Calculated properties

orthorhombic TaWO₄ in Cmmm, (010) facet, t_film = 14.2 Å / PBE / vacuum work function 4.91 eV
orthorhombic Fe₃PtNi₂ in Cmmm, (100) facet, t_film = 3.7 Å / PBE / vacuum work function 4.68 eV
monoclinic Zn₂Al₅ in C2/m, (100) facet, t_film = 9.4 Å / rev-vdW-DF2 / vacuum work function 4.18 eV
SnSTe in P3m1, sheet, 1 layer / r2SCAN+D3(BJ) (remark: doubtful) / vacuum work function 5.66 eV
TaAl3, (100) film, about 8 Å thick / r2SCAN / vacuum work function 4.41 eV
tungsten ditelluride (WTe₂), Re(W) defect in a sheet, substitution level 1/12 / PBEsol / vacuum work function 3.62 eV
TiCrC2 in R-3m, (11-20) surface, 5.9 Å film / PBE (remark: doubtful) / vacuum work function 4.20 eV
PbO, neutral Pb vacancy in a sheet, 36-atom cell / PBE (remark: doubtful) / vacuum work function 4.41 eV
orthorhombic MoSiO₄ in Cmmm, (100) facet, t_film = 6.3 Å / PBE (remark: doubtful) / vacuum work function 5.69 eV
ThCr2Si2-type SrCo₂P₂, (101) facet, t_film = 3.5 Å / LDA / vacuum work function 4.79 eV
FeB-type MnB in Pnma, (001) surface, 6.1 Å film / PBEsol / vacuum work function 4.90 eV
orthorhombic ordered W₀.₅Mo₀.₅Te₂ in Pmn2₁, nanosheet, 1L / rVV10 / vacuum work function 4.55 eV
hexagonal sodium bismuthide in P6₃/mmc, (0001) facet, t_film = 14.0 Å / HSE06 (remark: doubtful: the k-mesh, or the interpolation on it, may be too coarse) / vacuum work function 3.97 eV
HfTaC2 in P4/mmm, (110) surface, 4.5 Å film / PBEsol / vacuum work function 3.22 eV
hexagonal HfTaN₂ in P6̄m2, (112̄0) facet, t_film = 9.1 Å / PBE / vacuum work function 4.10 eV
cubic ordered Ta₀.₂₅Nb₀.₇₅ in Fm3̄m, (110) facet, t_film = 11.6 Å / PBEsol / vacuum work function 4.69 eV
monoclinic AuIn₂Sn₂ in C2/m, (001) facet, t_film = 12.7 Å / PBE / vacuum work function 4.01 eV
hcp Tc in P63/mmc, (10-10) surface, 7.1 Å film / r2SCAN+rVV10 / vacuum work function 4.60 eV [observed: Tc (P63/mmc): work function 4.58 eV (polycrystal)]
monoclinic WMoGe₂Si₂ in C2/m, (100) facet, t_film = 16.0 Å / optB86b-vdW / vacuum work function 4.60 eV
CuAsS, (001) film, about 11 Å thick / HSE06 (remark: doubtful: this k-mesh is coarse for a metal) / vacuum work function 5.05 eV
trigonal CoNi₂Si₆ in P3̄m1, (112̄0) facet, t_film = 3.8 Å / PBEsol / vacuum work function 4.68 eV
monoclinic Cr₃Fe₂ in C2/m, (100) facet, t_film = 5.7 Å / LDA / vacuum work function 4.69 eV
Hf₂SnS₆, V(S)⁰ defect (next to 3 Hf) in a sheet, simulation box of 27 atoms / WC / vacuum work function 5.28 eV
C54 titanium digermanide in Fddd, (010) facet, t_film = 8.5 Å / PBEsol / vacuum work function 4.49 eV
tungsten dioxide (WO₂), slab cut parallel to the (100) plane, ~10 Å thick / r2SCAN / vacuum work function 6.05 eV
hexagonal AgAl in P6̄m2, (112̄0) facet, t_film = 6.0 Å / PBE / vacuum work function 4.07 eV
D03 Fe3Ga in Fm-3m, (110) surface, 6.0 Å film / PBEsol / vacuum work function 4.81 eV
β-nickel diarsenide, (010) facet, t_film = 8.6 Å / LDA / vacuum work function 5.13 eV
monoclinic HfPtSe₃Te in Pm, nanosheet, 2 monolayers / rev-vdW-DF2 (remark: doubtful) / vacuum work function 5.05 eV
orthorhombic TiW₄ in Fmmm, (010) facet, t_film = 9.0 Å / PBEsol / vacuum work function 4.87 eV
orthorhombic TiPtCuAl₃ in Amm2, (010) facet, t_film = 5.5 Å / PBE / vacuum work function 4.10 eV
orthorhombic AuGa in Pnma, (001) facet, t_film = 12.7 Å / rVV10 / vacuum work function 4.50 eV